{"formula": "Zn5HgMg2S8", "sg": "No. 156", "case": "Sb substitutional on S (site 3 of 8), 1 of 24 replaced", "xc": "DFT (r2SCAN)", "remark": "doubtful: the moment doesn't fit the electron count, so bands are partly filled on this k-mesh", "cell spin magnetic moment [μ_B]": 0.760, "largest local spin magnetic moment μ_spin [μ_B]": 0.206}
{"formula": "TiGaCr3Se8", "sg": "No. 160", "case": "neutral interstitial Se, simulation box of 26 atoms", "xc": "vdW-DF2", "cell spin magnetic moment [μ_B]": 17.92, "largest local spin magnetic moment μ_spin [μ_B]": 2.858}
{"formula": "SrIn2I4", "sg": "C2/m", "case": "Se substituting for I (3-fold site), 1 in 20", "xc": "DFT (LDA)", "remark": "doubtful", "cell spin magnetic moment [μ_B]": 0.038, "largest local spin magnetic moment μ_spin [μ_B]": 0.004}
{"formula": "Sb2STe2", "sg": "No. 8", "case": "Br substitutional on S (3-fold site), 1 of 6 replaced", "xc": "DFT (LDA)", "remark": "doubtful", "cell spin magnetic moment [μ_B]": 0.000, "largest local spin magnetic moment μ_spin [μ_B]": 0.000}